First-principles data

Calculations on the gas-phase reaction PbH → Pb + H with a collision-limit estimate on CCSD(T)//PBE0-D3(BJ) (remark: not checked against measurements; spin-orbit coupling is treated only roughly) yield an upper-bound log10 k(p→∞) at 200 °C, with k in s⁻¹ of -5.5, an upper-bound log10 k(p→∞) at 300 °C, with k in s⁻¹ of -2.0 and an upper-bound log10 k(p→∞) at 400 °C, with k in s⁻¹ of 0.4. Calculations on the gas-phase reaction AuMe3(C2H4) → AuMe3 + C2H4 with a collision-limit estimate on ωB97M(2)//PBE0-D3(BJ) (remark: not checked against measurements) yield an upper-bound log10 k(p→∞) at 200 °C, with k in s⁻¹ of 9.8, an upper-bound log10 k(p→∞) at 300 °C, with k in s⁻¹ of 11.3 and an upper-bound log10 k(p→∞) at 400 °C, with k in s⁻¹ of 12.4. Calculations on the gas-phase reaction Ni(C2H4)(CO)3 → Ni(CO)3 + C2H4 with a collision-limit estimate on CCSD(T)//PBE0-D3(BJ) (remark: not checked against measurements) yield an upper-bound log10 k(p→∞) at 200 °C, with k in s⁻¹ of 8.2, an upper-bound log10 k(p→∞) at 300 °C, with k in s⁻¹ of 9.8 and an upper-bound log10 k(p→∞) at 400 °C, with k in s⁻¹ of 11.0. Calculations on the gas-phase reaction Si(OMe)3(Me-amd) → Si(OMe)2(Me-amd) + OMe (Me-amd: N,N'-dimethylacetamidinato) with a collision-limit estimate on r²SCAN-D4//PBE0-D3(BJ) (remark: not checked against measurements) yield an upper-bound log10 k(p→∞) at 200 °C, with k in s⁻¹ of -28.0, an upper-bound log10 k(p→∞) at 300 °C, with k in s⁻¹ of -19.7 and an upper-bound log10 k(p→∞) at 400 °C, with k in s⁻¹ of -13.8. With a collision-limit estimate on CCSD(T)//PBE0-D3(BJ), we obtain for the gas-phase reaction Zr(NMe2)3(OH) → Zr(NMe2)2(OH) + NMe2 (remark: not checked against measurements) an upper-bound log10 k(p→∞) at 200 °C, with k in s⁻¹ of -21.9, an upper-bound log10 k(p→∞) at 300 °C, with k in s⁻¹ of -14.8 and an upper-bound log10 k(p→∞) at 400 °C, with k in s⁻¹ of -9.8. Calculations on the gas-phase reaction [Be(OiPr)2]2 → 2 Be(OiPr)2 with a collision-limit estimate on PBE0-D3(BJ) (remark: not checked against measurements) yield an upper-bound log10 k(p→∞) at 200 °C, with k in s⁻¹ of -5.1, an upper-bound log10 k(p→∞) at 300 °C, with k in s⁻¹ of -0.4 and an upper-bound log10 k(p→∞) at 400 °C, with k in s⁻¹ of 3.0. Calculations on the gas-phase reaction AlH2(NEt2) → AlH(NEt2) + H with a collision-limit estimate on r²SCAN-D4//PBE0-D3(BJ) (remark: not checked against measurements) yield an upper-bound log10 k(p→∞) at 200 °C, with k in s⁻¹ of -20.5, an upper-bound log10 k(p→∞) at 300 °C, with k in s⁻¹ of -13.9 and an upper-bound log10 k(p→∞) at 400 °C, with k in s⁻¹ of -9.3. Calculations on the gas-phase reaction YCp2(iBu) → YCp2 + iBu with a collision-limit estimate on ωB97M-V//PBE0-D3(BJ) (remark: not checked against measurements) yield an upper-bound log10 k(p→∞) at 200 °C, with k in s⁻¹ of -11.5, an upper-bound log10 k(p→∞) at 300 °C, with k in s⁻¹ of -5.8 and an upper-bound log10 k(p→∞) at 400 °C, with k in s⁻¹ of -1.8.